a-HfO₂ with an OH site density of 6.7 sites/nm², reaction O-H* + HfCpCl3 → O-Hf(C5H5)Cl2* + HCl (HfCpCl3 = trichloro(cyclopentadienyl)hafnium) at a full inhibitor layer of aniline (bound by aniline + OH* → C6H6N* + H2O; 4.2 per nm²), less one molecule per cell,, 1.19 nm² supercell, gas pressure 10 Pa by transition-state theory on r2SCAN+rVV10 (remark: not checked against measurements; from a constrained structure, not a true saddle; one patch of a glass that a learned potential made; the true top may be higher; with estimated vibrations) -> log10 of the prefactor of the reaction from the adsorbed state in s⁻¹ (250 °C) 11.1, log10 of the rate constant of the reaction from the adsorbed state in s⁻¹ (250 °C) 1.2